Simulation summary

Formula	Case	Theory	Remark	O 1s XPS binding energy shift (initial-state approximation) referenced to the mean of all O sites in the defect-free film [eV]	ΔE_B(O 1s, initial state) with respect to the same site in the defect-free cell [eV]
InGaZnO4 (amorphous, low density, 5.53 g/cm³)	O atom (neighbours Ga at 1.83 Å (which has 4 O), Zn at 1.93 Å (4 O), Zn at 1.94 Å (4 O); 2.43 Å from the defect) at interstitial H (charge -1; as H on metal; nearest metals Ga at 1.6 Å, In at 2.5 Å, In at 2.5 Å, Zn at 2.6 Å and Ga at 2.6 Å)	r2SCAN	not checked against measurements; a learned potential made the glass; usually not the lowest form at this charge; without the cell's charged background, about 0.2 eV higher per unit of positive charge; with the core hole its sign may differ	-0.70	-1.33